Computed values

When MgBiO3 (magnesium bismuth oxide) (space group R3) is calculated with MACE-MPA-0+D3(BJ) (machine-learned potential), the formation energy is -1.90 eV per atom.

When IrCu intermetallic (space group P4mm) is calculated with vdW-DF, the cell volume per atom is 14.0 A^3/atom.